Compound, System, Functional, Result
baddeleyite-type hafnium(IV) oxide, "W_Hf–Sc_Hf pair, charge -1, spin 1, about C1 symmetry, nucleus: O with 3 Hf at 2.13 to 2.26 Å and 1 W at 2.16 Å, 2.16 Å from the atom with the most spin", PBEsol on HSE06 geometries, ¹⁷O isotropic hyperfine coupling constant 0.12 MHz; uniaxial hyperfine constant b of the oxygen-17 nucleus (A∥ = a + 2b) -2.56 MHz; electric quadrupole interaction constant eQV_zz/h of O-17 -1.85 MHz; N↑ − N↓ in the atom's Voronoi cell 0.060 electrons
sapphire (aluminum(III) oxide), "Cu_i–C_O pair, charge +1, spin 1, about C1 symmetry, nucleus: O with 4 Al at 1.92 to 2.07 Å and 1 Cu at 2.10 Å, 2.8 Å from the atom with the most spin", HSE, ¹⁷O isotropic hyperfine coupling constant -20.0 MHz; uniaxial hyperfine constant b of the oxygen-17 nucleus (A∥ = a + 2b) -4.86 MHz; electric quadrupole interaction constant eQV_zz/h of O-17 1.81 MHz; quadrupolar asymmetry parameter ηQ 0.26; N↑ − N↓ in the atom's Voronoi cell 0.056 electrons; Ns↑ − Ns↓ in the atom's PAW sphere 0.005 electrons